DFT results

low-density a-InGaZnO4 model with ρ = 4.75 g·cm⁻³, Zn atom (bonded to 3 O and 1 H; to 4 O without the defect; 1.86 Å from the defect) at an O vacancy holding two H (charge 0; as two H on metals; the missing O was bonded to 1 In and 3 Zn; nearest metals Zn at 1.9 Å, In at 2.0 Å, Zn at 2.1 Å, Zn at 2.9 Å and Zn at 3.1 Å)
functional: r2SCAN
remark: not checked against measurements; a learned potential made the glass; with the core hole its sign may differ
initial-state Zn 1s binding-energy shift (relative to its element's mean in the defect-free film): 0.16 eV
initial-state Zn 1s binding-energy shift (relative to the same atom without the defect): 0.56 eV